DFT results

Crystal	Space group	System	Theory	Remark	Total magnetization of the cell [μB]	Maximum spin magnetic moment on a single atom [μB]
nickel thallium osmium oxide NiTl2OsO6	Fm-3m, No. 225	nickel-site indium, sublattice concentration 1/4	PBEsol+U	not the ground state	6.999	1.767
manganese tin sulfide Mn3Sn2S2	R-3m, No. 166	neutral tin-site vacancy (6-fold site), cell size N_atoms = 28	rev-vdW-DF2+U	doubtful: the moment doesn't fit the electron count, so bands are partly filled on this k-mesh	40.35	3.578
Mg2PN3	Cmc21	Fe substituting for P, 1 in 6	DFT-LDA	-	1	0.700
potassium nickel bromide K2NiBr5	P4/mmm, No. 123	bromine-site chlorine (5-fold site), sublattice concentration 1/20	HSE06 hybrid DFT	doubtful: the cells may differ in a second way, such as a distortion that only some of them made, so their differences needn't come from the stated change	4	1.515